Calculated properties

compound, space group, system, theory, result
AsO₂, No. 62, "fluorine substitutional on oxygen, site 4c at 0.41 0.25 0.44", hybrid DFT (HSE06), transition level above valence band (+1/-1) 2.83 eV; transition level below conduction band (+1/-1) 2.70 eV
Bi₂O₂(SeO₄), No. 68, "chlorine substitutional on oxygen, site 8h at 0.25 0 0.01", r2SCAN with HSE06 band edges, transition level above valence band (+1/-1) 2.34 eV; transition level below conduction band (+1/-1) 1.19 eV
wurtz-kesterite Li₂ZnSnSe₄, -, chromium substitutional on tin, DD-RSH-CAM, transition level above valence band (0/-1) 1.02 eV; transition level below conduction band (0/-1) 2.23 eV; transition level above valence band (-1/-2) 2.33 eV; transition level below conduction band (-1/-2) 0.93 eV
ZrAuIn, No. 216, germanium substitutional on indium, r2SCAN with HSE06 band edges, transition level above valence band (+1/0) 0.67 eV; transition level below conduction band (+1/0) 0.01 eV